reaction SiHCl3* → SiHCl2* + Cl* on Si-terminated IrSi(011) (axes b < a < c) precovered with 3.8 PF3 per nm², periodic surface cell of 1.57 square nanometres by rev-vdW-DF2 (remark: this method missed its lab check on clean surfaces' barriers; a lower path, on which other bonds change too, may exist) -> forward activation barrier from the adsorbed reactant 1.23 eV, ETS − E(gas-phase reactant) 0.89 eV
otherwise H-covered Si(110), band of the Si-H stretch of SiH bonded to three Si (2 modes per cell) beside the reacting site before the step AsH3(g) → AsH2* + H* (at two bonded surface atoms (bare Ge and bare Ge)), 1.3 nm² cell by DFT-PBEsol -> mean length of the bonds involved in the stretch 1.510 Å
diffusion of the Al self-interstitial along the coincidence interface of RuAl(110) with Ti(0001), 10:18 interface supercell, azimuthal rotation 5.3°, misfit strain of -2.2% and -4.2% taken up by Ti by DFT-PBEsol (remark: the same calculation in r2SCAN missed its lab check; an idealized interface; metastable, as the host can rebuild around the defect; a path might leave an antisite behind; may depend on the cell's width) -> migration activation energy Ea,m parallel to [001] 2.70 eV, migration activation energy Ea,m parallel to [1-10] 2.70 eV
polar orthorhombic (Pca21) Hf0.5Zr0.5O2 with Lu on 6.25% of the cation sites and compensating vacancies on 1.56% of the O sites, (001) film, +2% biaxial strain, Hf15Zr15Lu2O63 SQS cell, homogeneous polarization switching via Pbcm with O crossing the cation planes by DFT-r2SCAN (remark: not checked against measurements) -> ferroelectric switching barrier 172.6 meV per formula unit, energy of the switched state referenced to the as-built state, dopants staying on the same sites 3.9 meV per formula unit, Psp (half the switching charge along c) 70.8 μC/cm²
N_Si + H near the Si4O5N2/Si(001) interface, at a depth of 7.3 Å in the Si from interface 1 by TASK (remark: one site in one model; one charge is only metastable; the passivant doesn't stay bonded at the defect; the same calculation in HSE06 missed its lab check) -> ε(+1/0) − E_VBM, Si -0.69 eV
gas-phase protolysis Pt(CH3O)(CH3)(cod) + CH3OH → Pt(CH3O)2(cod) + CH4, cod: 1,5-cyclooctadiene by transition-state theory with Eckart tunneling on ωB97M-V//ωB97X-D3(BJ) (remark: this method missed its lab check on rates) -> high-pressure-limit log₁₀(reaction efficiency per collision) at 100 °C -28.1, high-pressure-limit log₁₀(reaction efficiency per collision) at 200 °C -23.6, high-pressure-limit log₁₀(reaction efficiency per collision) at 300 °C -20.5, high-pressure-limit log₁₀(reaction efficiency per collision) at 400 °C -18.4
bare Ni(111), ordered monolayer of the thiol C12H10S (R-SH → RS* + ½ H2, R = biphenyl-4-yl) by rev-vdW-DF2 (remark: this kind of calculation missed its lab check) -> most stable coverage by energy per molecule (among 3.21, 3.85 and 4.81) 3.21 molecules/nm²
fluorite CaF2, Na_{Ca}–Na_{Ca}, most stable geometry for each charge state by DFT-HSE06 (remark: the spin is unsure; the supercell may bias an open shell's anisotropy; not checked against measurements) -> (dE_f/dε_∥)_min over orientations, (001) biaxial strain, tension positive, q = +1, EF = E_VBM -184 meV/%, biaxial strain coefficient of the defect formation energy ((001) plane, tensile positive), highest value over all orientations, charge state +1, Fermi energy at the valence-band edge -3 meV/%, minimum ∂E_form/∂ε over orientations, uniaxial tension along [110] with lateral relaxation, charge state +1, Fermi level at Ev -62 meV/%, maximum strain derivative of the defect formation energy over orientations, uniaxial tension along [110], charge state +1, Fermi level at the VBM 4 meV/%
baddeleyite-type HfO2, Ti_{Hf}–Li_{i}, charge -1, spin 1, about C1 symmetry, nucleus: Hf with 7 O at 2.06 to 2.25 Å, 3.53 Å from the atom with the most spin by DD-PBE0 on HSE06 geometries (remark: hardly checked against measurements for such a metal; the isotropic part lacks core polarization) -> isotropic component of the ¹⁷⁷Hf hyperfine tensor 3.94 MHz, axial part (A∥ − A_iso)/2 of the ¹⁷⁷Hf hyperfine tensor -0.10 MHz
Al6 cluster adsorbed on clean InP(110), most stable configuration found, no reaction with the surface by rev-vdW-DF2 (remark: the same calculation in r2SCAN+rVV10 missed its lab check; may include a change of the surface itself; the intact adatom is only metastable; rests on an intact structure that is metastable against reacting with the surface; the flat form isn't level) -> −E_form per atom of the adsorbed cluster, relative to isolated adatoms (positive = stable) 0.44 eV, dissociation energy for loss of one atom as an isolated adatom 0.57 eV
TiN(111), with a full layer of O in the places of the next N, one impact of a neutral 25 eV Ar atom, incident along the normal, on a line that passes 0.46 Å from O 0.9 Å above the top and 1.34 Å from Ti at the top, slab at 0 K, depths below the host's highest atom, negative above it by r2SCAN molecular dynamics (remark: one trajectory, not a mean) -> depth coordinate of the projectile at time 1.2 fs -4.20 Å, depth coordinate of the projectile at time 7.1 fs -3.55 Å, depth coordinate of the projectile at time 13 fs -2.91 Å, depth coordinate of the projectile at time 20.4 fs -2.20 Å, depth coordinate of the projectile at time 23.1 fs -2.00 Å, depth coordinate of the projectile at time 32.2 fs -1.56 Å
Si-O• defect near the SiO2/Si(001) interface in interface model 3, 5.3 Å into the amorphous SiO2 from interface 1, total charge 0, reaction: O-H + H′2 → O-H′ + HH′ by r2SCAN+rVV10 (remark: one path at one site in one model; the same calculation in HSE06 missed its lab check) -> forward reaction barrier 2.74 eV
bare InAs (110) substrate, surface As atom (bonded to 3 In, and to Si of the adsorbate; 0.4 Å below the adsorbate-free surface's top heavy atom) beside the adsorbed product of the step SiH3(NiPr2) → SiH3* + NiPr2*, adsorption density 0.64 nm⁻² by PBEsol ΔSCF on r2SCAN+rVV10 geometries (remark: its lab check passed, but had no case like this; its calibration, in a metal, may not carry over; the product may have lower forms) -> BE(As 3d5/2) relative to E_vac of the surface prior to adsorption (single-line experimental calibration) 45.76 eV
substitutional Sn at the Ni site 4.3 Å below the Al-terminated NiAl(100) surface by BEEF-vdW on rescaled rev-vdW-DF2 geometries (remark: the same calculation in rev-vdW-DF2 missed its lab check on pure metals; the clean slab may be magnetic) -> E_f(Sn_Ni) with μ_Sn from bulk α-Sn and μ_Ni from ferromagnetic bulk Ni 3.57 eV
the gas-phase protolysis Hf(N(CH3)2)4 + N2H4 → Hf(N(CH3)2)3(NH2NH) + HN(CH3)2 by r2SCAN-D4//ωB97X-D3(BJ) (remark: the same calculation in ωB97M-V missed its lab check on activation energies; the saddle lies below the separated products) -> activation enthalpy at 298 K relative to the separated reactants on the singlet surface -31.2 kJ mol⁻¹
amorphous gallium-zinc oxide (1:1 Ga:Zn), Ga atom (bonded to 4 O; 2.86 Å from the defect) at an O vacancy holding two H (charge +2; as one H on metal and a hydroxyl; the missing O was bonded to 2 Ga and 1 Zn; nearest metals Ga at 1.8 Å, Zn at 2.2 Å, Ga at 2.9 Å, Zn at 3.1 Å and Ga at 3.2 Å) by DFT-r2SCAN (remark: such values missed their lab check; a learned potential made the glass) -> C_Q(⁷¹Ga) -25.7 MHz, quadrupolar asymmetry parameter ηQ 0.82